LAK on r2SCAN geometries predicts that an O atom (bonded to 1 In, 1 Ga and 1 Zn; 2.93 Å from the defect) at interstitial H (charge +1; as a hydroxyl; nearest metals In at 2.5 Å, Ga at 2.6 Å, Ga at 2.7 Å, Zn at 2.7 Å and In at 3.0 Å) in amorphous form of InGaZnO4 (remark: such values missed their lab check; a learned potential made the glass) has an electric quadrupole coupling constant C_Q of the O-17 nucleus of -4.55 MHz.
HSE06 on r2SCAN geometries gives an O atom (bonded to 4 Zn; 2.38 Å from the defect) at interstitial H (charge +1; as a hydroxyl; nearest metals Zn at 2.2 Å, Zn at 2.3 Å, In at 2.7 Å, In at 2.8 Å and Zn at 2.9 Å) in amorphous InZnO_x (In/Zn = 1/3) (remark: such values missed their lab check; a learned potential made the glass) an electric quadrupole coupling constant C_Q of the O-17 nucleus of 2.10 MHz.
HSE06 on r2SCAN geometries gives an O atom (bonded to 3 Ga; 2.72 Å from the defect) at an O vacancy holding one H (charge -1; as H on metal; the missing O was bonded to 3 Ga; nearest metals Ga at 1.1 Å, Ga at 1.6 Å, Ga at 2.5 Å, Ga at 3.1 Å and Ga at 3.4 Å) in amorphous form of Ga2O3 (remark: such values missed their lab check; a learned potential made the glass; metals trap two of the electrons, and in HSE06 such forms are almost never as stable as charge +1) an electric quadrupole coupling constant C_Q of the O-17 nucleus of 6.71 MHz.
HSE06 on r2SCAN geometries gives an O atom (bonded to 1 In, 1 Ga and 1 Zn; 2.82 Å from the defect) at interstitial H (charge -1; as H on metal; nearest metals Ga at 1.6 Å, In at 2.2 Å, Ga at 3.0 Å, Zn at 3.0 Å and Ga at 3.3 Å) in amorphous mixed oxide of indium, gallium and zinc in the atomic proportions 2:3:1 (remark: such values missed their lab check; a learned potential made the glass; usually not the lowest form at this charge; includes a lasting rearrangement of the glass) an electric quadrupole coupling constant C_Q of the O-17 nucleus of 5.43 MHz.
HSE06 on r2SCAN geometries gives an O atom (bonded to 2 In and 1 Ga at 1.82 to 2.17 Å) (the lower in coupling of 2 such) in amorphous mixed oxide of indium, gallium and zinc in the atomic proportions 2:1:1 (pristine, quenched model 5) (remark: such values missed their lab check; a learned potential made the glass) an electric quadrupole coupling constant C_Q of the O-17 nucleus of 4.92 MHz.
HSE06 on r2SCAN geometries predicts that an O atom (bonded to 3 In and 1 Ga; 3.41 Å from the defect) at interstitial H (charge -1; as H on metal; nearest metals In at 1.9 Å, In at 1.9 Å, Zn at 3.0 Å, Ga at 3.3 Å and In at 3.4 Å) in amorphous In-Ga-Zn oxide (In:Ga:Zn = 2:2:1) (remark: such values missed their lab check; a learned potential made the glass; usually not the lowest form at this charge) has an electric quadrupole coupling constant C_Q of the O-17 nucleus of 3.96 MHz.
LAK on r2SCAN geometries predicts that an O atom (bonded to 1 Ga and 3 Zn; 3.85 Å from the defect) at interstitial H (charge -1; as a hydroxyl; nearest metals Zn at 2.6 Å, Zn at 2.6 Å, Zn at 2.6 Å, Zn at 2.7 Å and Zn at 2.7 Å) in amorphous GaZnO_x (Ga/Zn = 2/1) (remark: such values missed their lab check; a learned potential made the glass; metals trap two of the electrons, and in HSE06 such forms are almost never as stable as charge +1; includes a lasting rearrangement of the glass) has an electric quadrupole coupling constant C_Q of the O-17 nucleus of 3.71 MHz.
HSE06 on r2SCAN geometries gives an O atom (bonded to 1 In and 2 Zn at 1.92 to 2.04 Å) in amorphous mixed oxide of indium, gallium and zinc in the atomic proportions 3:1:2 (pristine, quenched model 7) (remark: such values missed their lab check; a learned potential made the glass) an electric quadrupole coupling constant C_Q of the O-17 nucleus of 3.28 MHz.
DFT (r2SCAN) predicts that an O atom (bonded to 2 In and 1 Zn; 2.29 Å from the defect) at an O vacancy (charge +2; the missing O was bonded to 1 In, 1 Ga and 2 Zn; nearest metals Zn at 1.7 Å, Zn at 2.1 Å, Ga at 2.3 Å, In at 2.7 Å and Zn at 3.1 Å) in amorphous mixed oxide of indium, gallium and zinc in the atomic proportions 1:1:4 (remark: such values missed their lab check; a learned potential made the glass) has an electric quadrupole coupling constant C_Q of the O-17 nucleus of 4.62 MHz and an asymmetry parameter of the nuclear quadrupole interaction of 0.54.
LAK on r2SCAN geometries predicts that an O atom (neighbours Zn at 2.01 Å (which has 5 O), In at 2.11 Å (5 O), In at 2.12 Å (5 O), Ga at 2.15 Å (5 O); 2.77 Å from the defect) at an O vacancy (charge +2; the missing O was bonded to 2 In and 1 Ga; nearest metals In at 2.3 Å, In at 2.3 Å, Ga at 2.4 Å, Zn at 2.6 Å and Zn at 3.4 Å) in amorphous mixed oxide of indium, gallium and zinc in the atomic proportions 4:2:3 (remark: such values missed their lab check; a learned potential made the glass; the sign means little, as η is near 1) has an electric quadrupole coupling constant C_Q of the O-17 nucleus of -2.58 MHz and an asymmetry parameter of the nuclear quadrupole interaction of 0.91.
DFT (r2SCAN) predicts that an O atom (bonded to 3 In and 1 Zn; 3.91 Å from the defect) at interstitial H (charge -1; as H on metal; nearest metals In at 1.8 Å, Ga at 2.2 Å, Ga at 2.7 Å, Zn at 3.1 Å and In at 3.1 Å) in amorphous In-Ga-Zn oxide (In:Ga:Zn = 1:2:1) (remark: such values missed their lab check; a learned potential made the glass; usually not the lowest form at this charge) has an electric quadrupole coupling constant C_Q of the O-17 nucleus of 2.22 MHz and an asymmetry parameter of the nuclear quadrupole interaction of 0.77.
HSE06 on r2SCAN geometries predicts that an O atom (bonded to 2 Ga and 1 Zn; 3.25 Å from the defect) at an O vacancy holding one H (charge -1; as H on metal; the missing O was bonded to 4 Zn; nearest metals Zn at 1.6 Å, Zn at 1.8 Å, Zn at 1.9 Å, Zn at 2.1 Å and Zn at 2.9 Å) in amorphous GaZnO_x (Ga/Zn = 1/2) (remark: such values missed their lab check; a learned potential made the glass; it may ionize in a larger cell; metals trap two of the electrons, and in HSE06 such forms are almost never as stable as charge +1) has an electric quadrupole coupling constant C_Q of the O-17 nucleus of 5.36 MHz.